r2SCAN+rVV10 gives TaCl5 adsorbed on a full inhibitor layer of butanethiol (bound by BuSH → C4H9S* + ½ H2; 5.9 per nm²) on clean Mo(110) (supercell area of 1.54 nm²) a minimum Ta(molecule)–H(inhibitor) distance of 2.65 Å, a precursor Ta height relative to the top of the undisturbed layer (highest heavy atom) of 3.0 Å and a Bader charge of the adsorbate of -0.39 e.

r2SCAN+rVV10 gives pentakis(dimethylamido)tantalum adsorbed on a full inhibitor layer of acetylacetone (enol) (bound by Hacac → C5H7O2* + ½ H2; 2.7 per nm²) on clean Cu(111) (supercell area of 1.48 nm²) a minimum Ta(molecule)–H(inhibitor) distance of 3.27 Å, a precursor Ta height relative to the top of the undisturbed layer (highest heavy atom) of 4.3 Å and a Bader charge of the adsorbate of 0.01 e.